Calculated properties

crystal  symmetry  case  method  remark  result
tetragonal CuLuAs2  P4/nmm  r2SCAN structure  LAK  -  product ρλ of resistivity and mean free path (constant mean free path, along a) 13.7 ×10⁻¹⁶ Ω m²; product ρλ of resistivity and mean free path (constant mean free path, along c) 261 ×10⁻¹⁶ Ω m²; product ρλ of resistivity and mean free path (constant mean free path, from the conductivity's mean over directions) 20.0 ×10⁻¹⁶ Ω m²
(001) face of silicon (2×1 structure, rest of the surface covered with H)  -  band of the Ge-Si stretch of SiH3 bonded to Ge (mixed with the motion of the slab's own bonds; one mode per cell) at the reacting site after the step SiH4(g) → SiH3* + H* (at the two atoms of one dimer (bare Si and bare Ge)), 2.4 nm² cell  rev-vdW-DF2  not checked against measurements; the product may have lower forms  infrared intensity (per cell, field normal to the surface) 0.0 km/mol
amorphous Si3N4 surface with 4.3 NH2 nm⁻² and 4.3 NH nm⁻²  -  reaction NH2* + tBuCOOH → O2CtBu* + NH3 (tBuCOOH = pivalic acid), 1.16 nm² cell, gas at 10 Pa  transition-state theory on rev-vdW-DF2//r²SCAN+rVV10  this method missed its lab check on sticking probabilities; its edge-sharing tetrahedra may be unusually reactive; one patch of a glass that a learned potential made; the slab has a lower form  log10 of the net rate per site in s⁻¹, ignoring competing reactions (150 °C) 0.9; log10 of the net rate per site in s⁻¹, ignoring competing reactions (250 °C) 0.6; log10 of the net rate per site in s⁻¹, ignoring competing reactions (350 °C) 0.4; log10 of the net rate per site in s⁻¹, ignoring competing reactions (450 °C) 0.3
neutral N atom interacting with a neutral Se atom in vacuum  -  lowest electronic state found, relative to the separate atoms  scalar-relativistic r²SCAN  not checked against measurements  interaction energy (0.125 Å apart) 11203.9 eV; interaction energy (0.15 Å apart) 8062.1 eV; interaction energy (0.2 Å apart) 4611.6 eV; interaction energy (0.25 Å apart) 2937.6 eV; interaction energy (0.3 Å apart) 1999.2 eV; interaction energy (0.35 Å apart) 1368.0 eV
NiSi2  -  densely packed step exposing a triangular microfacet (step B) on the (111) facet, fluorite structure, unreconstructed, terrace ending in a whole Si-Ni-Si layer, one layer high, from the vicinal (553) surface with terraces 14.3 Å wide, third lowest-energy edge termination in PBEsol at midway chemical potentials, whose least coordinated atom is Si with 4 neighbours, with 1 more Si atom per period than the crystal and its terraces would have, mean over the Si atoms with 7 neighbours within 2.80 Å  DFT-PBEsol  -  outward displacement from the bulk site (normal to the vicinal surface) 0.01 Å; mean change in its bond lengths from the bulk -0.8 %
a free-standing (101) film of 8 cation layers cut from polar orthorhombic (Pca21) HfO2  -  polar axis c, with 1 × (F⁻ added on the positive face and O replaced by F on the negative face) per 36 Å² cell  r²SCAN+rVV10  not checked against measurements  mean bond length in cation layer 1 (counted from the polarization's positive face) 2.061 Å; mean bond length in cation layer 2 (counted from the polarization's positive face) 2.153 Å; mean bond length in cation layer 3 (counted from the polarization's positive face) 2.141 Å; mean bond length in cation layer 4 (counted from the polarization's positive face) 2.132 Å; mean bond length in cation layer 5 (counted from the polarization's positive face) 2.129 Å; mean bond length in cation layer 6 (counted from the polarization's positive face) 2.129 Å
amorphous Al2O3 with 7.2 OH per nm²  -  reaction O-[C3H9Si]* + Mo(NMe2)4 → O-Mo(NMe2)3* + [C3H9Si]NMe2 (Mo(NMe2)4 = tetrakis(dimethylamido)molybdenum) at a full inhibitor layer of (dimethylamino)trimethylsilane (bound by SiMe3(NMe2) + H* → SiC3H9* + C2H7N; 2.7 per nm²), 1.11 nm² cell, gas at 10 Pa  transition-state theory on HSE06-D3(BJ)//r²SCAN+rVV10  not checked against measurements; one patch of a glass that a learned potential made; the slab has a lower form; with estimated vibrations  Arrhenius activation energy of the reaction from the adsorbed state (250 °C) 2.50 eV; log10 of the rate constant of the reaction from the adsorbed state in s⁻¹ (250 °C) -14.7; log10 of the reverse rate constant in s⁻¹ (250 °C) 9.7; log10 of the reaction probability per collision (250 °C) -27.2
tetragonal BaTiO3(001) film (space group P4mm) between two short-circuited RuO2-terminated SrRuO3(001) electrodes  -  17 cation planes thick, ending in BaO, cubic perovskite SrRuO3 strained to fit the film, abrupt single-domain model, planes counted from the interface that the polarization points away from  r²SCAN+rVV10  not checked against measurements  density of states at the Fermi level in cation plane 1 0.024 per eV per cation; density of states at the Fermi level in cation plane 2 0.026 per eV per cation; density of states at the Fermi level in cation plane 3 0.00094 per eV per cation; density of states at the Fermi level in cation plane 4 0.0012 per eV per cation; density of states at the Fermi level in cation plane 5 2.1e-05 per eV per cation; density of states at the Fermi level in cation plane 6 6.4e-05 per eV per cation
the reaction MoO2Br* → MoO2* + Br* on Si-terminated Mo3Si(110)  -  -  harmonic transition-state theory on RPBE//rev-vdW-DF2  -  log10 of the forward rate constant in s⁻¹ (200 °C) 6.7; log10 of the forward rate constant in s⁻¹ (300 °C) 7.8; log10 of the forward rate constant in s⁻¹ (400 °C) 8.6; log10 of the backward rate constant in s⁻¹ (300 °C, per site at unit coverages) 4.9
gaseous Ti(OMe)2  -  name: dimethoxotitanium  B2GP-PLYP-D3(BJ)//ωB97X-D3(BJ)  the singlet is spin-contaminated, so the true gap is probably about twice this  electronic energy of the singlet relative to the triplet 0.37 eV
cluster of 3 Mn atoms on the bare AlN(10-10) surface  -  lowest form found, unreacted with the surface  r²SCAN+rVV10  this method missed its lab check; the flat form isn't level  binding energy per atom against isolated adatoms (positive if bound) 0.18 eV; binding energy per atom against free atoms (positive if bound) 2.45 eV
amorphous InGaZnO4  -  Zn atom (bonded to 4 O; 3.55 Å from the defect) at an O vacancy holding one H (charge -1; as H on metal; the missing O was bonded to 2 Ga and 1 Zn; nearest metals Ga at 1.9 Å, Zn at 2.1 Å, Ga at 2.7 Å, Ga at 3.1 Å and Zn at 3.4 Å)  DFT-r2SCAN  not checked against measurements; a learned potential made the glass; it may ionize in a larger cell; metals trap two of the electrons, and in HSE06 such forms are almost never as stable as charge +1; without the cell's charged background, about 0.2 eV higher per unit of positive charge; with the core hole its sign may differ  initial-state Zn 1s binding-energy shift (relative to its element's mean in the defect-free film) 0.21 eV; initial-state Zn 1s binding-energy shift (relative to the same atom without the defect) 0.03 eV
zinc-blende GaAs  F-43m  interstitial Li, charge +1, no free-carrier scattering, 1e20 defects/cm³, 300 K, relaxation-time approximation  HSE06 (partly with r²SCAN force constants) + T-matrix and Boltzmann transport  the same calculation in r2SCAN missed its lab check on dopants that give free carriers; the defect's scattering is probably a little low  phonon frequency (below which 50% of the heat is carried) 1.6 THz; phonon mean free path (below which 50% of the heat is carried) 270 nm
amorphous SiO2 with one OH group per six Si atoms (Si36O75H6 model)  -  one Kr atom, at one cell's lowest site, centred 3.26 Å from the nearest atom of the undisturbed glass, closest contact Kr to O 3.29 Å  r²SCAN+rVV10  not checked against measurements; the glass is a bond-switching model  solution energy (from the free gas, negative if bound) -0.30 eV; zero-point correction to the solution energy 0.01 eV
reaction Sc(acac)3* → Sc(CH3C(O)CHC(CH2)O)(acac)2* + H* on Al/Sc-terminated Al3Sc(111)  -  acac: acetylacetonate  RPBE//rev-vdW-DF2  the reactant is unbound in this method, so this means little  activation barrier from the adsorbed reactant 1.12 eV
cubic CoSi  P213  randomly distributed Ge_Si substitutional defects, 6.2 per 100 lattice sites, or 12% of the Si sites  DFT-PBEsol  -  root-mean-square displacement of the atoms from their lattice sites 0.03 Å; largest principal strain against the perfect crystal at equal volume (in any cell, uncertain by up to 2 points) 0.1 %
gas-phase dissociation Si(iPr)Cl3 → SiCl3 + iPr  -  -  PBE0-D3(BJ)//ωB97X-D3(BJ)  not checked against measurements  bond dissociation energy at 0 K 3.54 eV
hexagonal WC  P-6m2  WC-type structure, in tension along [10-10], other stresses relaxed  DFT-r2SCAN  -  true tensile stress (at 15% tensile strain) 68.6 GPa; true tensile stress (at 17.5% tensile strain) 73.9 GPa; true tensile stress (at 20% tensile strain) 77.2 GPa; true tensile stress (at 22.5% tensile strain) 78.3 GPa; true tensile stress (at 25% tensile strain) 77.6 GPa; true tensile stress (at 27.5% tensile strain) 74.8 GPa
single HfSe2 sheet on a polar monolayer In2S3 substrate of the α-In2Se3 structure type  -  1×1 on 1×1 cells, the polar layer strained to fit, the polar layer's dipole towards HfSe2, which lies on its fourfold side  optB86b-vdW  not checked against measurements  valence band maximum relative to the vacuum above -5.401 eV; conduction band minimum relative to the vacuum above -5.149 eV
bare cubic TaN(100), distorted  -  surface Ta atom (bonded to 5 N, and to F of the adsorbate; 0.5 Å below the adsorbate-free surface's top heavy atom; one of 3 alike) beside reacted ClF3 (split into Cl (on Ta) and 3 × F (on Ta)), coverage 0.65 per nm²  PBEsol ΔSCF on r²SCAN+rVV10 geometries  its lab check passed, but had no case like this; the thin slab distorts; the surface is metastable, as it has a lower form; the slab is probably too thin, so it may be 0.4 eV off; other products may be lower  core-level Ta 4f7/2 binding-energy shift (relative to the substrate's own line) 0.24 eV
amorphous InGaO_x (In/Ga = 2/1)  -  Ga atom (bonded to 4 O at 1.84 to 1.95 Å), defect-free, quenched sample 2  r²SCAN with semicore states  such values missed their lab check; a learned potential made the glass  quadrupole coupling C_Q of ⁷¹Ga 29.1 MHz
amorphous InGaO_x (In/Ga = 1/1)  -  O atom (bonded to 1 In and 3 Ga; 3.28 Å from the defect) at an O vacancy (charge +2; the missing O was bonded to 3 In and 1 Ga; nearest metals Ga at 2.0 Å, In at 2.3 Å, In at 2.5 Å, In at 2.7 Å and In at 3.3 Å)  HSE06 on r²SCAN geometries  such values missed their lab check; a learned potential made the glass  quadrupole coupling C_Q of ¹⁷O -2.83 MHz
gas-phase dissociation In(dmae) → In + dmae  -  dmae: 2-dimethylaminoethoxo  B2GP-PLYP-D3(BJ)//ωB97X-D3(BJ)  not checked against measurements  bond dissociation energy at 0 K 4.02 eV
H-passivated Ge(111) (one H per top-layer Ge)  -  recoil ejection of GeH from the surface, kick along the outward normal to the group GeH as a whole, which has 3 Ge-Ge bonds to the surface and whose Ge lies 1.55 Å below the highest atom, 1.25 nm² cell at 0 K, one trajectory after a recoil of 7.214 eV  r²SCAN molecular dynamics  -  force pulling the GeH back (at 13.56 fs) 3.19 eV/Å; force pulling the GeH back (at 26.65 fs) 4.18 eV/Å; force pulling the GeH back (at 42.05 fs) 3.31 eV/Å; force pulling the GeH back (at 63.59 fs) 1.57 eV/Å; force pulling the GeH back (at 92.33 fs) 1.00 eV/Å; force pulling the GeH back (at 129.98 fs) 0.07 eV/Å